{"compound": "MnP-type nickel monosilicide", "system": "uniaxially strained by +2% along [100]", "method": "r2SCAN", "theoretical band gap [eV]": 0.00, "measured": "unstrained NiSi (Pnma): band gap = 0 eV (metallic, no gap)"}
{"compound": "HfGeO4", "space_group": "I41/amd", "method": "HSE06", "theoretical band gap [eV]": 6.25}